Crystal	Symmetry	System	Functional	Remark	Net moment [μB/atom]
CuCoP2O7	#5	under 8 GPa	TM	-	0.36
HfFeIr6	#225	-	PBEsol	not the ground state	0.31
NiB2O4	#15	up-up-down-down spin configuration	WC	-	0.00
W2Fe3P	#194	-	PBEsol	-	0.34
Co2Pt	Cmcm	-3.6% uniaxial strain along [100]	LDA	-	1.25
Ta3MnIr4	#65	-	r2SCAN	-	0.25
Mn2IrRh2PtAl2	#82	-	PBEsol	-	1.11
NiFe2Se4	#12	biaxially strained by -1.5% in the (001) plane	r2SCAN	-	0.64
CoIn2	Fm-3m	on the lattice of PdIn2	LDA+SOC	-	0.00
C10H14N4NiO10	#2	under 2 GPa	rVV10	-	0.05
Fe5Sn	#123	-	r2SCAN+rVV10	-	2.21
CoPtCu2Al4	P4mm	-	HSE06	-	0.15
C6H8Cl6Cu2N4	#2	-	rVV10	not the ground state	0.08
FeAu3C6N6	#162	-	HSE06	-	0.06
MnRhPtNi	#47	-	OFR2	-	1.04
NpNi2Si2	#139	biaxially strained by +0.75% in the (110) plane	PBEsol+SOC	-	0.00
Ca2HfFeO6	#225	with the lattice vectors of Ba2HfFeO6	rMS-RPBEl	-	0.20
PuPd2Si2	#139	biaxially strained by +1.6% in the (110) plane	LDA+SOC	-	0.00
TiBrI2	#40	+1% uniaxial strain parallel to [010]	r2SCAN+D3(BJ)	-	0.25
Fe3CoPt2Ni2	#47	-1.5% uniaxial strain parallel to [100]	PBEsol	-	1.48
Fe2CoPd3Ni2	R3m	at 3 GPa	r2SCAN	-	1.28
CoCu7	P2/m	on the lattice of AgCu7	PBEsol	-	0.17
CoAuAgIn	I-4m2	at 3 GPa	r2SCAN+rVV10	doubtful	0.00
MnCoPt6	P4mm	-	PBEsol	-	0.00
Co3PO7	#160	-	optB88-vdW	not the ground state	0.15
SmTeF	#129	-	PBEsol	-	1.76
Co2PdGeSi2	#123	under 12 GPa	MS-PBEl	-	0.24
Sc5Co4Pb	#123	-	PBEsol	-	0.04
MnPdNiGa	#119	biaxially strained by +2% in the (001) plane	TASK	-	1.15
BaVO3	#11	-	HSE06	-	0.20
MnFe3PtNi	#6	-	BLYP	-	1.55
MnNi7	#225	-	PBEsol	-	0.97